1. tetragonal MnCrAsO6 in #102: r2SCAN+U highest phonon frequency 824 cm-1, mean phonon frequency 451 cm-1, Debye temperature of the mean phonon frequency 865 K, widest phonon gap 69 cm-1, zero point energy 83.9 meV/atom, isochoric specific heat at 298 K 0.547 J/(g K)
2. cubic gadolinium copper antimonide Gd3Cu3Sb4 in #220: r²SCAN (remark: may be too low, without LO-TO splitting) highest phonon frequency 199 cm-1
3. TbWB4 in Pbam: r²SCAN highest phonon frequency 877 cm-1, mean phonon frequency 464 cm-1, Debye temperature of the mean phonon frequency 890 K, widest phonon gap 104 cm-1, zero point energy 86.2 meV/atom, isochoric specific heat at 298 K 0.255 J/(g K)
4. orthorhombic rhodium oxide Rh2O3 in #60: r²SCAN highest phonon frequency 667 cm-1, highest longitudinal phonon frequency at gamma 667 cm-1, mean phonon frequency 415 cm-1, Debye temperature of the mean phonon frequency 796 K, widest phonon gap 97 cm-1, zero point energy 77.2 meV/atom